Calculated properties

Q: What does PBE give for Sn8C7Ge (space group P3m1, No. 156) (+1.6% isotropic strain within the (0001) plane)?
A: The density of states within about 0.4 eV of the Fermi level is 0.113 states/eV per atom.

Q: What does r2SCAN give for Au3Cu5Sn8 (space group P-3m1)?
A: The density of states within about 0.4 eV of the Fermi level is 0.328 states/eV per atom.

Task: estimate the PBEsol result for AlHf4N3 (space group P63/mmc, No. 194) (biaxially strained by +1% in the (0001) plane, cell otherwise fixed).
Answer: density of states within about 0.4 eV of the Fermi level 0.228 states/eV per atom, energy relative to the unstrained cell 3.991 meV/atom and mean in-plane stress, positive in tension 4.846 GPa

Task: estimate the optB88-vdW result for W2CsN6 (space group Fd-3m, No. 227) (pressure: 10 GPa).
Answer: density of states within about 0.4 eV of the Fermi level 0.933 states/eV per atom